DFT results

| Formula | System | Theory | Remark | Result |
|---|---|---|---|---|
| In-Ga-O in the amorphous phase (In:Ga at. ratio 1:1) | O atom (bonded to 2 In and 1 Ga; 3.38 Å from the defect) at interstitial H (charge -1; as a hydroxyl; nearest metals In at 2.4 Å, Ga at 2.5 Å, In at 2.5 Å, In at 2.7 Å and Ga at 3.0 Å) | LAK on r²SCAN geometries | such values missed their lab check; a learned potential made the glass; metals trap two of the electrons, and in HSE06 such forms are almost never as stable as charge +1; includes a lasting rearrangement of the glass | ¹⁷O quadrupolar coupling constant C_Q 4.64 MHz |
| orthorhombic Pca2_1 ZrO2:Ce with Ce on 12.5% of cation sites and the dopants put into adjacent cation planes in turn, the planes normal to the polar phase's c axis | stress-free, Zr28Ce4O64 cell, uniform polarization reversal through the tetragonal structure | r²SCAN+rVV10 | - | average displacement of the anions with respect to the cations 0.521 angstrom; path-averaged Z* per anion -1.96 e |
| a-Al2O3 slab with 7.2 surface OH per nm² | reaction MoOF4 → MoOF3* + F* at a full inhibitor layer of bis(dimethylamino)dimethylsilane (bound by SiMe2(NMe2)2 + H* → SiC4H12N* + C2H7N; 1.8 per nm²), 1.11 nm² cell | rev-vdW-DF2//r²SCAN+rVV10 | not checked against measurements; one patch of a glass that a learned potential made; the slab has a lower form | ΔE_r for forming the adsorbed products from the non-interacting reactants -1.09 eV |
| gaseous GaCl2I⁻ | doublet, anion of: dichloroiodogallium | ωB97X-D3(BJ) | - | center–ligand internuclear distance R(Ga–Cl) 2.248 angstrom; gallium–iodine distance 2.604 angstrom; angle between two Ga–Cl bonds 107 °; angle Cl-Ga-I 108 ° |
| H interstitial in amorphous In-Ga-Zn-O (In:Ga:Zn = 3:1:2) | 168-atom sample no. 2 | HSE06 (relaxed in HSE06) + transition-state theory with r²SCAN prefactors | a learned potential made the glass; the activation energy is too high, to judge by measurements; the highest saddle's energy is only estimated | activation energy of the defect diffusion coefficient, charge +1, 100–400 °C 1.55 eV; log₁₀(D₀ / cm² s⁻¹) for charge state +1, 100–400 °C -1.0 |
| cyclo[CH(SiCl)CHCHCHCH] adsorbed on Sc/Si-terminated ScSi(010) (axes c < a < b) | - | rev-vdW-DF2 | the program warned about an electronic state; some starts fell apart, so it may be short-lived | net adsorbate charge (Bader partitioning of the electron density) -1.66 e; Δφ on adsorption at 1.16 nm² per adsorbate 0.85 eV; highest harmonic vibrational frequency of the adsorbate 3094 cm-1 |
| amorphous SiO2 | reaction Si-O + H2 → Si-H + H-O of one molecule with one Si-O bond, at one 1.62 Å bond picked for a low transition state, with the attacked Si bonded to 4 O, and the leaving O to 2 Si at an angle of 132° to the bond, at the transition state | r²SCAN+rVV10 | a learned potential made the glass | imaginary-mode wavenumber with the rest of the host held rigid 1085 cm-1; Si–O distance (attacked atom to leaving atom) 1.88 angstrom; d(Si–H) between the attacked atom and the attacking atom from the molecule 1.67 angstrom; interatomic distance between the reacting molecule's attacking H and the migrating H 0.98 angstrom; distance between the leaving-group oxygen and the transferring hydrogen 1.27 angstrom |
| MgO(100) (clean surface) | etch step SOCl2(g) → Cl (on 1 Mg) + SOCl (on 2 Mg and 1 O) (SOCl2 breaking its S-Cl bond), 1.41 nm² cell | transition-state theory on RPBE//r²SCAN+rVV10 | not checked against measurements; a lower path may exist | log base 10 of the number of barrier crossings per second per open site from the gas at 25 °C and 1 Torr -15.1; log base 10 of the number of barrier crossings per second per open site from the gas at 250 °C and 1 Torr -8.5; log base 10 of the number of barrier crossings per second per open site from the gas at 600 °C and 1 Torr -4.7 |
| NiCl2(10-14) | reaction Ni* + 2 Cl* + 2 SMe2(g) → Ni vacancy + NiCl2(SMe2)2(g) at a top Ni atom (originally bonded to 5 Cl), 1.44 nm² cell | ωB97M-V//r²SCAN+rVV10 | not checked against measurements; another spin state is close in energy | overall ΔE per removed atom 1.35 eV |
| loss of one H atom from adsorbed SiHI3 to the surface, forming SiI3* and H*, on Si-terminated NbSi2(10-12) | - | harmonic transition-state theory on r²SCAN+rVV10//rev-vdW-DF2 | the same calculation in rev-vdW-DF2 missed its lab check on barriers; an adsorbate has partly split; the path may rise further; only an estimate, as no saddle converged | 200 °C forward rate constant, log10(k/s⁻¹) 8.7; 300 °C forward rate constant, log10(k/s⁻¹) 9.4; 400 °C forward rate constant, log10(k/s⁻¹) 9.9 |
| AlH2Cl(ads) → AlH2(ads) + Cl(ads) on Al3Sc(111) with mixed Al/Sc termination | - | r²SCAN+rVV10//rev-vdW-DF2 | this method puts whole depositions too far uphill | Δ_rE for separately adsorbed species -0.28 eV |
| rock-salt titanium carbide | Hf_Ti | RPBE | not checked against measurements | triply degenerate eigenvalue of the elastic dipole tensor (> 0 for dilatation of the crystal) 8.0 eV |